DFT results

According to r²SCAN, SrAgZn (P-62m) has a near-Fermi-level density of states (DOS, window half-width ≈ 0.2 eV) of 0.652 states/eV per atom.
According to LDA, orthorhombic Zn2GaGe (Pmma, #51) (remark: doubtful: it includes the strain energy of another functional's geometry) has an enthalpy of formation of 0.11 eV per atom.
At the LC-ωPBE level, Sn2BiNbO6 (R3) (+4.5% uniaxial strain along [11-20]) shows a calculated E_gap of 7.23 eV.
According to SG4, tetragonal NiPtRu6 (P4/nmm, #129) has a near-Fermi-level density of states (DOS, window half-width ≈ 0.4 eV) of 1.156 states/eV per atom.